Computed values

## monoclinic Ba2 Br6 Co1 (P21/c, #14)
r2SCAN+U+rVV10 results
occupation n_5p per Ba atom: 6.0
occupied Ba 5p band center relative to the valence band maximum: -11.44 eV
occupation n_3d per Co atom: 7.3
occupied Co 3d band center relative to the valence band maximum: -3.25 eV
occupation n_4p per Br atom: 5.7
occupied Br 4p band center relative to the valence band maximum: -1.50 eV

## Sr2YCu2CrO8 (P4/mmm)
HSE06 results
computed smallest direct band-gap energy Eg,dir: 0.43 eV

## tetragonal Al1 Fe3 Ti2 (P4/mmm, #123)
r2SCAN results
absorptive part ε2 of the interband dielectric function averaged from 800 to 2500 nm: 12

## orthorhombic ordered TiI0.5Cl2.5 (Amm2, #38)
r2SCAN+U+rVV10 results
average spin moment per Ti atom including induced moments: 1 μ_B

## cubic Ag1 Al1 Cr4 S8 (F-43m, #216)
r2SCAN results
average Ag Bader charge: 0.46 e
average Al Bader charge: 2.33 e
average Cr Bader charge: 1.41 e
average S Bader charge: -1.05 e

## tetragonal Nb4 Si3 V1 (I4/mcm, #140)
r2SCAN results
magnitude of the V quadrupole coupling constant: 5.39 MHz
max. NQR freq. (V): 1.16 MHz

## IrSiS (P21)
r2SCAN shifted to the HSE06 gap results
computed E_onset − Eg: 0.27 eV
E_onset (direct absorption, α = 10/μm): 2.13 eV
direct contribution to the absorption coefficient at 589 nm: 7.8 per μm
ideal solar cell efficiency for a 0.5 μm thick absorber with direct absorption only: 20.5 %

## triclinic Cr1 Ni2 O24 P6 V3 (P1, #1)
r2SCAN+U results
average Ni Bader charge: 1.46 e
average Cr Bader charge: 2.02 e
average V Bader charge: 2.24 e
average P Bader charge: 3.91 e
average O Bader charge: -1.46 e

## triclinic C13H15IO4 (P1, #1)
HSE06 results
computed energy gap: 4.77 eV

## monoclinic La4 N2 P1 Sb2 (C2/m, #12)
r2SCAN+rVV10 results
⟨V_Bader⟩(La): 24.7 Å³
⟨V_Bader⟩(Sb): 48.8 Å³
⟨V_Bader⟩(P): 34.2 Å³
⟨V_Bader⟩(N): 16.6 Å³

## hexagonal Fe1 Ge2 In3 Y3 (P-62m, #189)
r2SCAN results
volume dependence of the magnetic moment, ∂ln m/∂ln V: 0.86
B: 78.5 GPa

## tetragonal Hf4 Ir3 V1 (I4/mmm, #139)
r2SCAN results
formation enthalpy: -0.80 eV per atom